Calculated properties

- (110) CsCl-type CsH surface, thickness t = 7.9 Å: r2SCAN+D3(BJ) ionization potential 3.0 eV
- RuInO$_{4}$ (ruthenium indium oxide), film, in (001) orientation,, ~8 Å thick, indexed on the ordered crystal's axes: HSE06 (remark: not the ground state; doubtful) ionization potential 6.8 eV